Simulation summary

the reaction (CH3)3CNH2* → CH3C(CH2)(CH3)NH2* + H* on Ru(0001) by rev-vdW-DF2 (remark: not checked against measurements) -> reaction energy (each species adsorbed separately) -0.31 eV
SiH3F(a) → SiH2F(a) + H(a) on the Si-terminated (111) face of TiSi2, Strukturbericht C54 by RPBE//rev-vdW-DF2 (remark: not checked against measurements) -> reaction energy (each species adsorbed separately) -0.14 eV
MoO(OH)I2* → MoOI2* + OH* on Mo(110) by RPBE//rev-vdW-DF2 (remark: this method puts whole depositions too far uphill) -> reaction energy (each species adsorbed separately) -0.28 eV
reaction CH2CC* → CH2* + C2* on Si-terminated MnP-type RhSi(011) (axes b < a < c) by r²SCAN+rVV10//rev-vdW-DF2 (remark: not checked against measurements) -> reaction energy (each species adsorbed separately) 0.66 eV
amorphous hydrogenated silicon-rich nitride (SiN:H) with 13 atomic percent hydrogen (simulation cell Si52N56H16), reaction Si-Si + H2O → Si-OH + H-Si of one molecule with one Si-Si bond, at one 2.6 Å bond picked for a low transition state, with the attacked Si bonded to 2 N and 2 Si, and the leaving Si to 1 N and 3 Si at angles of 109°, 112° and 126° to the bond by PBE0-D3(BJ) on r²SCAN+rVV10 geometries (remark: the same calculation in r2SCAN+rVV10 missed its lab check on reaction energies; the glass is a bond-switching model) -> reaction energy (from the free gas and the empty glass, negative if favourable) -1.22 eV
otherwise H-covered Si(001)-2×1, reaction AsH2* + H* → AsH* + H2(g) (elimination from an adsorbed fragment; the group's H leaves with the other site's H, and its As atom bonds to that site) at the two atoms of one dimer (Si-AsH2 and Si-H), 2.36 nm² cell by HSE06-D3(BJ)//r²SCAN+rVV10 with a ωB97M-V cluster correction (remark: not checked against measurements) -> reaction energy (to the separated products) 1.08 eV, reaction energy (to the adsorbed products, before desorption) 1.00 eV, desorption energy of the gaseous product 0.08 eV
reaction Al(CH3CH(CH2)CH3)* + H* → Al* + CH3CH(CH3)CH3* on Al-terminated γ-TiAl(110) by optB88-vdW//rev-vdW-DF2 (remark: this method puts whole depositions too far uphill) -> reaction energy (each species adsorbed separately) 0.85 eV
a-HfO2 with a surface OH coverage of 6.7 per nm², reaction O-H* + HfCl4 → O-HfCl3* + HCl at a full inhibitor layer of HCOOH (bound by HCOOH + OH* → CHO2* + H2O; 6.7 per nm²), less one molecule per cell,, 1.19 nm² cell by rev-vdW-DF2//r²SCAN+rVV10 (remark: not checked against measurements; one patch of a glass that a learned potential made; other bonds change too) -> reaction energy (from the separated reactants to the separated products) 0.18 eV
clean TiN(100), reaction C2H3O2* → C2H3O* + O* at a full inhibitor layer of acetic acid (bound by AcOH → C2H3O2* + ½ H2; 5.6 per nm²), 1.78 nm² cell by RPBE//r²SCAN+rVV10 (remark: r2SCAN+rVV10 missed its lab check on layers' densities and losses; the products may lie far above their lowest places) -> reaction energy (to the adsorbed products) 2.27 eV
amorphous Si3N4 with 4.3 NH2 and 4.3 NH per nm², reaction Mo(C6H6)2 → Mo(C6H6)* + C6H6 at a full inhibitor layer of acetic acid (bound by AcOH + NH2* → C2H3O2* + NH3; 4.3 per nm²), less one molecule per cell,, 1.16 nm² cell by optB88-vdW//r²SCAN+rVV10 (remark: not checked against measurements; a structure isn't fully relaxed; its edge-sharing tetrahedra may be unusually reactive; one patch of a glass that a learned potential made; the slab has a lower form) -> reaction energy (from the separated reactants to the adsorbed products) 0.29 eV, reaction energy (from the separated reactants to the separated products) 0.88 eV
CH2NC dissociation into CH2 and CN on the Si-terminated (011) surface of IrSi (lattice axes b < a < c) by RPBE//rev-vdW-DF2 (remark: not checked against measurements) -> reaction energy (each species adsorbed separately) 0.30 eV
methylated a-SiO2 (SiOCH model) with 2.8 Si-CH3 and 1.4 OH per nm², reaction O-[C6H15Si]* + Ru(EtCp)2 → O-Ru(EtCp)* + [C6H15Si]EtCp (Ru(EtCp)2 = bis(ethylcyclopentadienyl)ruthenium) at a full inhibitor layer of butyl(dimethylamino)dimethylsilane (bound by SiMe2(nBu)(NMe2) + H* → SiC6H15* + C2H7N; 0.7 per nm²), 1.45 nm² cell by rev-vdW-DF2//r²SCAN+rVV10 (remark: not checked against measurements; one patch of a glass that a learned potential made; the slab may have a lower form) -> reaction energy (from the separated reactants to the adsorbed products) 2.47 eV, reaction energy (from the separated reactants to the separated products) 3.47 eV
5-coordinate surface site on α-AlF3(01-12), ligand transfer F* + TiCl4 → Cl* + TiFCl3, which hands Cl to a top Al atom (originally bonded to 5 F), 1.92 nm² cell by ωB97M-V//r²SCAN+rVV10 (remark: not checked against measurements; the ligand ends on another atom) -> reaction energy (from the separated reactants to the separated products) 0.07 eV, desorption energy of the gaseous product 0.57 eV
F-covered Pt(111) (0.9 F atoms per nm² on the terrace), etch step *PtF5 + *F → PtF6(g) (the Pt is an adatom, and takes F from the terrace), 1.07 nm² cell by rev-vdW-DF2//r²SCAN+rVV10 (remark: not checked against measurements; its electronic state is in doubt) -> reaction energy (to the adsorbed product in its lowest form found) 0.11 eV
otherwise clean Si(001)-(2×1) with one C substituent in the nearest equivalent top site unbonded to the site, reaction Cl* + H* → HCl(g) (recombinative desorption) at the two atoms of one dimer (Si-Cl and Si-H), 2.36 nm² cell by RPBE//r²SCAN+rVV10 (remark: not checked against measurements) -> reaction energy (to the separated products) 2.37 eV
WOF2* dissociation to WF2* + O* at the (110) surface of tungsten by r²SCAN+rVV10//rev-vdW-DF2 (remark: this method puts whole depositions too far uphill) -> reaction energy (each species adsorbed separately) -0.76 eV